DFT-PBEsol run on TiAuAl (space group P-6m2) finished: formation energy from the elements = -0.49 eV atom⁻¹
DFT-r2SCAN run on TiNb3C4 (space group Pm-3m) finished: formation energy from the elements = -0.81 eV atom⁻¹